Simulation summary

According to r2SCAN+U, K2BaNpF8 [I-4m2] has a NN Np–F separation of 2.29 angstrom, a NN Ba–F separation of 2.66 angstrom and a NN K–F separation of 2.69 angstrom.
At the r2SCAN+rVV10 level, La6Ge2AsSe3 [C2/m, monoclinic] shows a NN La–Ge separation of 3.01 angstrom, a NN La–As separation of 3.05 angstrom and a NN La–Se separation of 3.12 angstrom.
According to r2SCAN+rVV10, RuOI2 [Immm, orthorhombic] has a NN Ru–O separation of 1.87 angstrom and a NN Ru–I separation of 2.72 angstrom.
At the r2SCAN+rVV10 level, C34H26O4 [P-1, triclinic] shows a NN C–H separation of 1.08 angstrom, a d_NN(C–C) of 1.22 angstrom and a NN C–O separation of 1.22 angstrom.
According to r2SCAN+U+rVV10, high-temperature monoclinic CrI3 has a NN Cr–I separation of 2.74 angstrom.
According to r2SCAN meta-GGA, AgIr2S4 [Fd-3m, cubic] has a NN Ir–S separation of 2.38 angstrom and a NN Ag–S separation of 2.48 angstrom.
According to r2SCAN meta-GGA, Sr2CaPd4As3 [P-4m2, tetragonal] has a NN Pd–As separation of 2.46 angstrom, a NN Ca–Pd separation of 2.80 angstrom and a NN Sr–As separation of 3.26 angstrom.
At the r2SCAN meta-GGA level, V4W2Al3C3 [C2/c] shows a NN V–C separation of 2.01 angstrom, a NN W–C separation of 2.06 angstrom and a NN V–Al separation of 2.74 angstrom.
According to r2SCAN meta-GGA, Ca3NiIn3Sn2 [P-62m, hexagonal] has a NN Ni–In separation of 2.83 angstrom, a NN In–Sn separation of 3.00 angstrom and a NN Ca–Ni separation of 3.04 angstrom.
According to r2SCAN meta-GGA, BiMgIn2O6 [R3, rhombohedral] has a NN Mg–O separation of 2.11 angstrom, a NN In–O separation of 2.13 angstrom and a NN Bi–O separation of 2.21 angstrom.
According to r2SCAN meta-GGA, SrAl3Ge3 [R-3, rhombohedral] has a NN Al–Ge separation of 2.53 angstrom and a NN Sr–Ge separation of 3.19 angstrom.
At the r2SCAN meta-GGA level, Rb4CdSi2O7 [P-1, triclinic] shows a NN Si–O separation of 1.60 angstrom, a NN Cd–O separation of 2.19 angstrom and a NN Rb–O separation of 2.83 angstrom.
At the r2SCAN+U level, Ti4BCl6 [P-421m, tetragonal] shows a NN Ti–B separation of 2.23 angstrom and a NN Ti–Cl separation of 2.49 angstrom.
According to r2SCAN meta-GGA, FrRbSeO3 [P-3m1, trigonal] has a NN Se–O separation of 1.70 angstrom, a NN Rb–O separation of 2.85 angstrom and a NN Fr–O separation of 3.31 angstrom.
According to r2SCAN+rVV10, vacancy-ordered double perovskite Rb2PtI6 has a NN Pt–I separation of 2.69 angstrom and a NN Rb–I separation of 3.95 angstrom.
At the r2SCAN meta-GGA level, La6GeSi2 [Immm, orthorhombic] shows a d_NN(Si–Si) of 2.38 angstrom, a NN La–Si separation of 3.08 angstrom and a NN La–Ge separation of 3.20 angstrom.